Simulation summary

a slab model of the orthorhombic Pca21 ZrO2 (111) surface (free-standing, 6 cation layers) (c polar, 92 Å² 1×2 cell, 2 × (OH⁻ on the P+ surface, H⁺ on the P− surface), 2 La replacing Zr in the outermost cation layer at P−, 1 oxygen vacancy per cell) was studied in LDA on r²SCAN+rVV10 geometries (remark: the same calculation in r2SCAN+rVV10 missed its lab check; includes a lasting rearrangement of the host), where its seg. energy w.r.t. mid-film (negative means favorable) equals -1.458 eV per La.